Simulation summary

## fluorite-type strontium fluoride, (110) biaxial strain, ε = +1.6%
PBEsol results
mean electron mass: 0.51 electron masses

## glaserite-type K3NaSe2O8 in P-3m1, no. 164
LDA results
mean electron mass: 0.54 electron masses

## zabuyelite (lithium carbonate)
PBEsol results
mean electron mass: 1.81 electron masses

## Al3Nb3N8 in R-3m, no. 166
optB88-vdW results
mean electron mass: 0.40 electron masses

## Tl2CdSnTe4 in I-42m, no. 121, ε_[110] = -0.75%, uniaxial
PBE results
remark: doubtful
mean electron mass: 0.18 electron masses

## FeOCl-type zirconium nitride chloride
PBE+D3(BJ) results
remark: doubtful
mean electron mass: 0.51 electron masses

## BaCaZr2O6 in I-42m, no. 121
LDA results
mean electron mass: 1.00 electron masses

## Li2TaNbO6 in C2, no. 5, under uniaxial strain of +3.6% in the [010] direction, other dimensions fixed
PBEsol results
remark: doubtful
mean electron mass: 2.77 electron masses

## H4MnO2BrCl in Cm, no. 8
PBE results
remark: doubtful
mean electron mass: 2.57 electron masses

## titanium(IV) chloride in P2/c, no. 13, same cell size and shape as HfCl4
GLLB-SC results
remark: doubtful
mean electron mass: 6.69 electron masses

## GeBiSb3S7 in P3m1, no. 156
r2SCAN results
mean electron mass: 0.24 electron masses

## Li4PbSe2I2 in P4/mmm, no. 123
PBE results
mean electron mass: 0.27 electron masses